DFT results

Q: What does LDA (VWN) give for WP (space group P63/mmc) (at 2.5 GPa, started as wurtzite) (remark: doubtful: it includes the strain energy of another functional's geometry)?
A: The ΔH relative to the WC structure type is 809.9 meV per atom.